DFT results

r²SCAN predicts that Sn replacing Al in rhombohedral AlTi3C (space group R-3m) (sublattice concentration 1/7) has a lattice parameter along the a axis of 5.905 Å, a lattice parameter c of 7.230 Å, a mean distance between the dopant and its 12 nearest neighbours of 2.995 Å and a change in cell volume per atom of 0.599 %.

r²SCAN gives tetragonal Cu2AgPt (space group P4/mmm) a lattice parameter along the a axis of 2.818 Å and a lattice parameter c of 6.980 Å.

HSE06 predicts that S substituting for O (site 3 of 3) in Ca2Al2O5 (space group Ima2) (1 in 20) has a lattice parameter along the a axis of 14.76 Å, a b-axis lattice constant of 5.423 Å, a lattice parameter c of 5.255 Å, an avg. dopant–NN distance of 2.116 Å and a change in cell volume per atom of 3.552 %.

r²SCAN gives B replacing Zn in tetragonal ordered Hg0.5Zn0.5Se (space group P-4m2) (sublattice concentration 1/8) a lattice parameter along the a axis of 4.115 Å, a lattice parameter c of 6.038 Å, a mean distance between the dopant and its 4 nearest neighbours of 2.120 Å and a change in cell volume per atom of -1.376 %.

r²SCAN gives Mn replacing Si (site 2 of 3) in orthorhombic barium disilicide (space group Pnma) (sublattice concentration 1/16) a lattice parameter along the a axis of 8.885 Å, a b-axis lattice constant of 6.854 Å, a lattice parameter c of 11.61 Å, a mean distance between the dopant and its 3 nearest neighbours of 2.562 Å and a change in cell volume per atom of -0.238 %.

HSE06 gives Cd replacing Al in johachidolite AlCaB3O7 (sublattice concentration 1/4) a lattice parameter along the a axis of 7.967 Å, a b-axis lattice constant of 11.76 Å, a lattice parameter c of 4.462 Å, a mean distance between the dopant and its 6 nearest neighbours of 2.137 Å and a change in cell volume per atom of 2.942 %.

r²SCAN gives As substituting for O (4-fold site) in A-type Y2O3 (space group P-3m1) (5.56% As) a lattice parameter along the a axis of 3.738 Å, a lattice parameter c of 5.980 Å, a mean distance between the dopant and its 4 nearest neighbours of 2.719 Å and a change in cell volume per atom of 6.955 %.

r²SCAN predicts that S replacing Te in rhombohedral LaCsTe2 (space group R-3m) (sublattice concentration 1/14) has a lattice parameter along the a axis of 4.738 Å, a lattice parameter c of 26.65 Å, a mean distance between the dopant and its 3 nearest neighbours of 2.921 Å and a change in cell volume per atom of -1.711 %.

r²SCAN predicts that As replacing N (site 1 of 4) in monoclinic Sc5Y3N8 (space group C2/m) (sublattice concentration 1/16) has a lattice parameter along the a axis of 21.80 Å, a b-axis lattice constant of 3.349 Å, a lattice parameter c of 5.810 Å, a mean distance between the dopant and its 6 nearest neighbours of 2.523 Å and a change in cell volume per atom of 4.664 %.

r²SCAN gives tetragonal Ga3NP2 (space group I-4m2) a lattice parameter along the a axis of 3.651 Å and a lattice parameter c of 15.26 Å.

r²SCAN predicts that Sn replacing In (site 1 of 7) in a sheet of GaIn7Se5S3 (sublattice concentration 1/14) has a lattice parameter along the a axis of 3.967 Å, a b-axis lattice constant of 13.64 Å, a geometric thickness (center to center of the outermost atoms) of 5.487 Å, a mean distance between the dopant and its 4 nearest neighbours of 2.703 Å and a relative change in area per atom of 0.487 %.

r²SCAN gives Al replacing Sn (site 2 of 3) in trigonal ordered Sn0.1875Ge0.75Si0.0625 (space group P3m1) (sublattice concentration 1/9) a lattice parameter along the a axis of 4.091 Å, a lattice parameter c of 27.13 Å, a mean distance between the dopant and its 4 nearest neighbours of 2.459 Å and a change in cell volume per atom of -1.058 %.

r²SCAN gives Bi replacing Sn in rhombohedral PbSnO3 (lead metastannate) (space group R-3) (sublattice concentration 1/8) a lattice parameter along the a axis of 5.481 Å, a lattice parameter c of 20.15 Å, a mean distance between the dopant and its 6 nearest neighbours of 2.225 Å and a change in cell volume per atom of 0.436 %.

r²SCAN gives Ag substituting for Zn (next to 4 Pt and 4 Zn) in ZrPtZn2 (space group F-43m) (1 in 16) a lattice parameter along the a axis of 6.383 Å, a mean distance between the dopant and its 8 nearest neighbours of 2.807 Å and a change in cell volume per atom of 0.720 %.

r2SCAN+D3(BJ) predicts that F replacing S (site 4 of 4) in 6R-tantalum(IV) sulfide (sublattice concentration 1/16) has a lattice parameter along the a axis of 3.333 Å, a lattice parameter c of 35.97 Å, a mean distance between the dopant and its 3 nearest neighbours of 2.305 Å and a change in cell volume per atom of -0.005 %.

r²SCAN predicts that monoclinic ZrCu2Te3 (space group C2/m) has a lattice parameter along the a axis of 20.55 Å, a b-axis lattice constant of 4.089 Å and a lattice parameter c of 7.361 Å.